{"compound": "HfO2", "space_group": "Pca21", "system": "C on O's site next to C on O's site, charge -1, spin 1/2, on the O site with 4 Hf at a mean 2.18 Å and the O site with 4 Hf at a mean 2.18 Å, about C1 symmetry, nucleus: Hf with 6 O at 2.05 to 2.27 Å and 1 C at 2.33 Å, 3.56 Å from the atom with the most spin", "method": "r²SCAN on HSE06 geometries", "remark": "hardly checked against measurements for such a metal; the electron may be partly the host's own; the orbital term is left out, and may be large; the isotropic part lacks core polarization", "isotropic ¹⁷⁷Hf hyperfine coupling a [MHz]": 73.1, "axial ¹⁷⁷Hf hyperfine coupling b (A∥ = a + 2b) [MHz]": 3.78}